The band of the torsion of OH bonded to Si (the lower in wavenumber of 2 such; one mode per cell) at the reacting site after the step O-H* + SiPh(OMe)3 → O-SiPh(OMe)2* + MeOH on α-cristobalite SiO₂(101) with a single-silanol density of 4.9 nm⁻² (1.6 nm² cell) was studied in rev-vdW-DF2 (remark: not checked against measurements; the product may have lower forms; less sure, as it couples to atoms that were held), where its out-of-plane IR intensity per cell equals 34 km/mol.

The band of the umbrella of CH3 bonded to Si (3 modes per cell) at the reacting site after the step Si-H* + SiMe3(NMe2) → Si-SiMe3* + HNMe2 on Si(110):H with one H on every atop site (1.3 nm² cell) was studied in PBEsol (remark: not checked against measurements; the product may have lower forms; rough, from few k-points), where its integrated IR absorption intensity per cell, summed over both in-plane polarisations equals 33 km/mol.

The band of the rock of CH3 bonded to Si (mixed with the bend of NH bonded to two Si; the 3rd highest in wavenumber of 3 such; 2 modes per cell) at the reacting site after the step N-H* + SiMe3Cl → N-SiMe3* + HCl on β-Si3N4(0001) with 6.0 NH2 and 6.0 NH per nm² (1.5 nm² cell) was studied in PBEsol (remark: not checked against measurements; the product may have lower forms; less sure, as it couples to atoms that were held; rough, from few k-points), where its integrated IR absorption intensity per cell, summed over both in-plane polarisations equals 6.7 km/mol.

The band of the bend of OH bonded to Ge (3 modes per cell) at the reacting site before the step O-H* + MoO2Cl2 → O-MoO2Cl* + HCl on 2×1-reconstructed (100) face of germanium with each row consisting of identically oriented OH–Ge–Ge–H dimers (1.3 nm² cell) was studied in r²SCAN+rVV10 (remark: not checked against measurements; this method's intensities are noisy on Si and Ge, and weak ones by twofold or more), where its out-of-plane IR intensity per cell equals 130 km/mol.

The band of the scissor of NH2 bonded to Al and Hf (mixed with the scissor of NH2 bonded to Al; one mode per cell) at the reacting site after the step N-H* + HfCl4 → N-HfCl3* + HCl on AlN(10-10), with one NH2 on each top Al and one H on each top N (0.9 nm² cell) was studied in PBEsol (remark: not checked against measurements; the product may have lower forms), where its out-of-plane IR intensity per cell equals 4.8 km/mol.

Within r²SCAN+rVV10, the band of the umbrella of CH3 bonded to O (3 modes per cell) at the reacting site after the step O-H* + Hf(OMe)4 → O-Hf(OMe)3* + MeOH on hydroxylated (0001) surface of α-Al₂O₃ at a bridging OH coverage of 15.3 nm⁻² (1.4 nm² cell) (remark: not checked against measurements; the product may have lower forms) is found to have an out-of-plane IR intensity per cell of 0.8 km/mol.